Calculated properties

We ran r2SCAN+D3(BJ)-ATM on In5P2As3 (C2) and found that its electron band mass is 0.03 m_e.
We ran PBEsol on BeGePAs (Cc) and found that its electron band mass is 0.31 m_e.
We ran PBEsol on SrBe2PAs (I4mm) and found that its electron band mass is 0.60 m_e.
When RhMnTiSi (#216) is calculated with PBEsol+SOC, the electron band mass is 0.57 m_e.
We ran LDA on MgGeAsP (#24) and found that its electron band mass is 0.12 m_e.
When LaLuCu2O2S2 (P4mm) is calculated with r²SCAN, the electron band mass is 0.35 m_e.
When Sr₂LiNTe (#123) is calculated with r²SCAN, the electron band mass is 0.23 m_e.
We ran optB88-vdW on ordered K₀.₅Na₀.₅MgAs (#99) and found that its electron band mass is 0.13 m_e.
We ran PBEsol on CuScSSe (#12) and found that its electron band mass is 0.75 m_e.
We ran HSE06 on AlNbO4 (F-43m) and found that its electron band mass is 0.69 m_e.
We ran PBEsol on ordered Mg₀.₅Cd₀.₅GeP₂ (#82) (remark: doubtful) and found that its electron band mass is 0.17 m_e.
We ran PBEsol on ordered Li₀.₅Na₀.₅NbO₃ (#25) and found that its electron band mass is 0.46 m_e.
When ordered Mg₀.₅Hg₀.₂₅Zn₀.₂₅S (#115) is calculated with r²SCAN, the electron band mass is 0.23 m_e.
We ran r²SCAN on AuAgBaSe₂ (#67) and found that its electron band mass is 0.33 m_e.
When SnZnCu₂O₄ (#12) is calculated with r²SCAN, the electron band mass is 0.48 m_e.
We ran optB88-vdW on SbAsS₂F₂ (#31) and found that its electron band mass is 0.51 m_e.
When TaBiPbBaO₆ (#8) is calculated with r²SCAN, the electron band mass is 0.74 m_e.
When Ga₄SrSe₇ (#15) is calculated with vdW-DF2 (remark: doubtful: the gap is so narrow that the bands may be inverted), the electron band mass is 0.15 m_e.
When ordered CdPbSe₀.₅S₁.₅ (#5) is calculated with PBEsol (remark: doubtful: the gap is so narrow that the bands may be inverted), the electron band mass is 0.16 m_e.
When CsH₂I (#59) is calculated with LDA, the electron band mass is 0.65 m_e.
When ZrAg₂CdS₄ (#82) is calculated with OFR2, the electron band mass is 0.67 m_e.
When CdPb₃STe₃ (#160) is calculated with mTASK (remark: doubtful), the electron band mass is 0.17 m_e.
We ran PBEsol on Ti2Pt2GeSi (R3m) and found that its electron band mass is 0.54 m_e.
When K2TeO3 (P321) is calculated with r²SCAN, the electron band mass is 1.14 m_e.
When SrSbPO6 (P312) is calculated with PBEsol, the electron band mass is 0.46 m_e.
When YLiTe₂ (#156) is calculated with HSE06, the electron band mass is 0.61 m_e.
When CaMgSi (calcium magnesium silicide) (#216) is calculated with r²SCAN, the electron band mass is 0.37 m_e.
When Hf₂MgO₅ (#63) is calculated with PBEsol, the electron band mass is 0.48 m_e.
When InScN2 (I-42d) is calculated with MS1, the electron band mass is 0.44 m_e.
We ran LDA on CsCl₃ (#166) and found that its electron band mass is 1.39 m_e.
When SrPbBa₂O₄ (#123) is calculated with HSE03, the electron band mass is 0.38 m_e.
We ran N12 on ordered ZnHf₀.₅Ti₀.₅O₃ (#146) (remark: doubtful) and found that its electron band mass is 3.71 m_e.